[r2SCAN] TiAl [C2/m]: calculated density = 3.86 g/cc, signed distance to the hull of all other phases (positive above) = 25 meV atom⁻¹, E_coh = 4.56 eV per atom, density of states at the Fermi energy = 0.61 per eV per atom; vs measured: TiAl (L1_0, P4/mmm): cohesive energy 4.51 eV per atom; TiAl (P4/mmm): density 3.9 g/cm³
[r2SCAN] ZnB12N2 [R-3m, No. 166]: calculated density = 3.28 g/cc, E_coh = 6.00 eV per atom